First-principles data

Task: estimate the r2SCAN+DMFT on the frontier bands at 600 K result for YMoO3 (Pnma).
Answer: instantaneous local magnetic moment along one axis from DMFT on the frontier bands 2.96 μB